- BHCl on Ru(0001): optB88-vdW//rev-vdW-DF2 (remark: the same calculation in rev-vdW-DF2 missed its lab check) formation energy taking BH3(g), HCl(g) and H2(g) as reference states -2.80 eV
- CCHCHCHCC on Mo(111): r²SCAN+rVV10//rev-vdW-DF2 (remark: the same calculation in rev-vdW-DF2 missed its lab check) reaction energy of formation from gaseous CH4 and gaseous H2 5.40 eV
- F on O's site in amorphous InGaZnO4 of low density (4.75 g/cm³), mean over sites, Fermi level at the conduction band minimum, against ½F2 and ½O2: DD-PBE0 (remark: a learned potential made the glass; not checked against measurements; some of its traps are shallow in r2SCAN, and may ionise in a larger cell) defect formation energy E^f[X^q] for q = -1 -0.54 eV